CH₃C(CH₂)C(CH₃)CHO* → CH₃C(CH)C(CH₃)CHO* + H* on Ru(101̄5)
functional: harmonic transition-state theory on optB88-vdW//rev-vdW-DF2
remark: the same calculation in rev-vdW-DF2 missed its lab check on barriers
200 °C forward rate constant, log10(k/s⁻¹): 4.0
300 °C forward rate constant, log10(k/s⁻¹): 5.6
400 °C forward rate constant, log10(k/s⁻¹): 6.8
log10(k_rev/s⁻¹) at 300 °C, per site at unit coverages: 8.2

the reaction Mo(CH3NCH2)(N(CH3)2)3* → Mo(N(CH3)2)3* + CH3NCH2* on Mo(321)
functional: harmonic transition-state theory on r2SCAN+rVV10//rev-vdW-DF2
remark: the same calculation in rev-vdW-DF2 missed its lab check on barriers
200 °C forward rate constant, log10(k/s⁻¹): 9.4
300 °C forward rate constant, log10(k/s⁻¹): 9.8
400 °C forward rate constant, log10(k/s⁻¹): 10.1
log10(k_rev/s⁻¹) at 300 °C, per site at unit coverages: -7.6